formula & space group & case & method & remark & result \\
\hline
MoFCl⁻ formation by electron attachment to gas-phase MoF$_2$Cl with loss of a neutral fluorine atom & - & - & B2GP-PLYP-D3(BJ)//ωB97X-D3(BJ) & not checked against measurements & minimum energy thermochemically required for the reaction at 0 K 3.44 eV \\
CaF2 & Fm-3m & interstitial H next to interstitial H, in its lowest form at each charge & HSE & the pair may not be bound; not checked against measurements & minimum dE_f/dε over defect orientations for biaxial tensile strain in the (001) plane, q = +2, E$_F$ at the VBM -202 meV/%; maximum dE_f/dε over defect orientations for biaxial tensile strain in the (001) plane, q = +2, E$_F$ at the VBM -107 meV/%; dE_f/dε for uniaxial stress ∥ [110] (ε > 0 in tension, q = +2, E$_F$ = E$_{VBM}$, min. over orientations) -128 meV/%; maximum strain derivative of the defect formation energy over orientations, uniaxial tension along [110], charge state +2, Fermi level at the VBM 23 meV/% \\
the gas-phase dissociation CuCl(N2) → CuCl + N2 & - & - & ωB97M-V//ωB97X-D3(BJ) & not checked against measurements & D_0 0.95 eV \\
the gas-phase ligand exchange MoOF4 + SiH3N(CH3)2 → MoO(N(CH3)2)F3 + SiH3F & - & - & ωB97M-V//ωB97X-D3(BJ) (ωB97X-V for some structures) & - & κ$_{Eck}$ at 100 °C for the highest-lying TS 1; κ$_{Eck}$ at 200 °C for the highest-lying TS 1; κ$_{Eck}$ at 300 °C for the highest-lying TS 1; κ$_{Eck}$ at 400 °C for the highest-lying TS 1 \\
the gas-phase dissociation InF3(NHMe2) → InF3 + HNMe2 & - & - & PBE0-D3(BJ)//ωB97X-D3(BJ) & not checked against measurements & D_0 1.63 eV \\
amorphous In-Zn oxide (In:Zn = 1:5) & - & H atom (neighbours Zn at 1.69 Å (which has 4 O), Zn at 1.73 Å (3 O); nearest O at 2.31 and 2.50 Å) at interstitial H (charge 0; as H on metal; nearest metals Zn at 1.7 Å, Zn at 1.7 Å, Zn at 2.4 Å, Zn at 2.7 Å and Zn at 2.8 Å) & LAK on r²SCAN geometries & a learned potential made the glass; this form is never the stable one in HSE06 & ¹H isotropic hyperfine coupling constant 523 MHz; ¹H HFCC (smallest-magnitude principal component) 522 MHz; middle eigenvalue of the ¹H hyperfine matrix (ordered by magnitude) 523 MHz; ¹H hyperfine coupling tensor principal component (largest in magnitude) 524 MHz \\
clean Ru(0001) & - & surface Ru atom (bonded to 9 Ru, and to Cl of the adsorbate; level with the adsorbate-free surface's top heavy atom; one of 3 alike) beside reacted SiMe3Cl (split into C3H9Si (on Ru) and Cl (on Ru)), coverage 0.99 per nm² & r²SCAN on r²SCAN+rVV10 geometries & other products may be lower & net Bader charge of the ruthenium atom in the ground state 0.08 e; QTAIM charge of Ru in the presence of the core hole, including the hole's charge -0.20 e \\
amorphous InGaZnO4 (cooled at 3 K/ps) & - & defect-free & r²SCAN & such values missed their lab check; a learned potential made the glass & mean size of the quadrupole coupling C_Q of ⁶⁷Zn (highest of 7 quenched samples) 24.0 MHz; scatter (1σ) of the mean size of the quadrupole coupling C_Q of ⁶⁷Zn (over 7 quenched samples) 1.2 MHz; mean size of the quadrupole coupling C_Q of ⁷¹Ga (mean over 7 quenched samples) 15.9 MHz; mean size of the quadrupole coupling C_Q of ⁷¹Ga (lowest of 7 quenched samples) 14.6 MHz; mean size of the quadrupole coupling C_Q of ⁷¹Ga (highest of 7 quenched samples) 17.6 MHz; scatter (1σ) of the mean size of the quadrupole coupling C_Q of ⁷¹Ga (over 7 quenched samples) 1.0 MHz \\
conversion of [MoO$_4$]²⁻ and H$_2$O$_2$ to [MoO$_3$(O$_2$)]²⁻ and H$_2$O in the aqueous phase & - & ligand, in any protonation state: peroxide & ωB97M-V/SMD//B3LYP-D4 with no outer waters & not checked against measurements, and ωB97M-V/SMD's mean absolute error on binding constants is 8.1 log units & log_10 K (25 °C) 2.1; Δ$_r$G° at 25 °C -12.3 kJ/mol \\
substrate-free ZrO$_2$ film with a thickness of 4 cation layers, cut parallel to the (001) plane of the polar Pca21 crystal & - & polar axis c, with 2 × (O replaced by 2 F) on each face per 27 Å² cell, faces named by its polarization as cut & PBEsol on r²SCAN+rVV10 geometries & not checked against measurements; the film left that phase as it relaxed, and what it became depends on the search; rough, as the bare film leaves this phase & reaction energy relative to the bare film per O replaced by 2 F, consuming HF and releasing H$_2$O (negative if favorable) -2.311 eV \\
SiOCH, modeled as methylated amorphous SiO$_2$ with 2.8 Si-CH$_3$ and 1.4 OH per nm² & - & reaction CF3C2H4SH → C3H4F3S* + H* (by S-H scission, opening one of the surface's Si-O bonds), 1.45 nm² cell, gas at 10 Pa & transition-state theory on r²SCAN+rVV10 & this method missed its lab check on sticking probabilities; one patch of a glass that a learned potential made; the slab may have a lower form; with estimated vibrations & lg(A/s⁻¹) for the forward reaction of the adsorbed reactant, T = 250 °C 11.7; log10 of the surface reaction rate constant relative to the adsorbed state, k in s⁻¹, T = 250 °C -1.6 \\
single N-for-O substitution in amorphous-phase Ga$_2$O$_3$ & - & at an O site originally bonded to Ga at 1.86 Å, Ga at 1.90 Å, Ga at 1.92 Å & HISS & a learned potential made the glass; not checked against measurements, and a related check on crystals missed; one site in one model & transition level ε(+/-) measured down from the CBM 1.82 eV; transition level ε(+/-) measured from the VBM 2.50 eV \\
reaction Ir(C2H4)2(Cp)* → Ir(cyclo[CCHCHCHCH])(C2H4)2* + H* on Al/Ir-terminated IrAl(110) & - & - & harmonic transition-state theory on optB88-vdW//rev-vdW-DF2 & the same calculation in rev-vdW-DF2 missed its lab check on barriers & log10 of the forward rate constant in s⁻¹ at 200 °C 11.9; log10 of the forward rate constant in s⁻¹ at 300 °C 12.0; log10 of the forward rate constant in s⁻¹ at 400 °C 12.0; log10 of the reverse reaction rate per site in s⁻¹ at unit coverages and 300 °C -3.5; log10 γ at 300 °C, γ = reaction probability per gas-surface collision -0.2 \\
12-cation-layer free-standing (110) slab of NaCl-type MgO (Fm-3m) & - & bare & PBEsol on r²SCAN+rVV10 geometries & not checked against measurements & surface energy σ (mean of both faces) 2.37 J m-2; energy relative to the bulk rock salt (Fm-3m) phase 305.1 meV per cation; size of the vacuum-level shift from one face to the other 0.00 eV \\
clean (0001) face of Al$_2$O$_3$ in the alpha phase & - & surface O atom (bonded to 3 Al, and to Ti of the adsorbate; 0.1 Å below the adsorbate-free surface's top heavy atom; one of 3 alike) beside intact adsorbed Ti(OiPr)4, coverage 0.73 per nm² & PBEsol ΔSCF on r²SCAN+rVV10 geometries & its lab check passed, but had no case like this & E$_B$(O 1s) (adsorbate-free surface E$_{vac}$ = 0, calibrated to one experimental line) 535.77 eV; ΔE$_B$(O 1s) relative to the substrate line 0.31 eV \\
reaction 3 Ir(CH2CHCH2)3(g) + 10 SiH2I2(g) → Ir3Si5(s) + 5 SiI4(g) + 9 CH3CHCH2(g) + 11/2 H2(g) & - & - & optB88-vdW//rev-vdW-DF2 & this method missed its lab check, putting depositions too far uphill & electronic energy of reaction -12.06 eV; reaction free energy at 200 °C with each gas at 1 bar -15.79 eV; reaction free energy at 300 °C with each gas at 1 bar -16.64 eV; reaction free energy at 400 °C with each gas at 1 bar -17.48 eV \\